DFT results

An antimony dopant on a tin site (10-fold site) in AgPd2Sn4 (R-3m) (sublattice concentration 1/16) was studied in r2SCAN+SOC (remark: doubtful: it includes the strain energy of another functional's geometry), where its substitution energy equals 0.18 eV. Within r2SCAN+SOC, the (100) surface of Pt2Sn (I4/mmm) (5.9 Å film) (remark: doubtful: it includes the strain energy of another functional's geometry) is found to have a surface energy of 1.47 J/m^2. A (11-20) slab of Co3FeNi3 (R3m) (film thickness 4.9 Å) was studied in MEAM (force field), where its surface energy equals 2.07 J/m^2. A (10-10) slab of Al2B6Mg (P6/mmm) (film thickness 4.5 Å) was studied in r²SCAN, where its surface energy equals 2.84 J/m^2. A sheet of In2Ga2SSe3 (Pm) (2 layers) was studied in HSEsol, where its calculated direct band gap equals 2.041 eV. A germanium dopant on an aluminum site in Al2CuLiSe4 (I-42m) (sublattice concentration 1/8) was studied in HSE06 (remark: doubtful), where its calculated widest DOS gap near the Fermi level E_F equals 0.579 eV, its M_tot per cell equals 0.500 μ_B and its largest on-site spin moment equals 0.089 μ_B. ordered Zn0.5Hg0.5S0.25Se0.75 (Cm) was studied in r²SCAN, where its length of lattice vector a equals 7.148 Å, its b-axis lattice constant equals 4.129 Å, its lattice parameter c equals 13.83 Å, its density equals 6.616 g/cm^3, its average nearest-neighbor distance ⟨d_NN⟩ equals 2.483 Å and its mean nearest-neighbour (NN) distance of sulfur for a coordination number of 4 equals 2.497 Å. Within PET-OMat-S (machine-learned potential), PdPt3S8 (C2/m) is found to have a formation energy per atom of -0.12 eV per atom. Co3Ge4La4N4Pd (I-42m) was studied in r²SCAN, where its density equals 7.575 g/cm^3, its average nearest-neighbor distance ⟨d_NN⟩ equals 2.152 Å, its length of lattice vector a equals 5.488 Å, its lattice parameter c equals 17.26 Å, its mean nearest-neighbour (NN) distance of palladium for a coordination number of 8 equals 2.585 Å and its mean nearest-neighbour (NN) distance of cobalt for a coordination number of 8 equals 2.529 Å. Within optB88-vdW, a neutral gold vacancy defect in AuSiSr (P3m1) (54-site supercell) is found to have a DOS within ~0.4 eV of E_F of 0.575 states/eV per atom. Within LDA, a (110) slab of Ag3Zr2 (I4/mmm) (film thickness 9.5 Å) is found to have a work function φ of 4.36 eV. Measurements on bulk ZnTe (F-43m) find a band gap of 2.3 eV (300 K). Within mTASK, a 2D sheet of ZnTe (zinc telluride) (R-3m) (layer count 2) is found to have a calculated direct band gap of 1.891 eV. Within HSE06, Re3PtFe4 (Fmm2) is found to have a DOS within ~0.4 eV of E_F of 0.605 states/eV per atom. AgIn2Yb (Cmcm) was studied in HSE06, where its atomic volume equals 24.6 Å3/atom. Within PBEsol, a (100) slab of Bi3InSe6 (Cmc2_1) (film thickness 11.5 Å) is found to have a surface energy of 0.36 J/m^2. Within r²SCAN, a (11-20) slab of Li2N2U (P-3m1) (film thickness 5.2 Å) (remark: doubtful: it includes the strain energy of another functional's geometry) is found to have a surface energy of 1.33 J/m^2.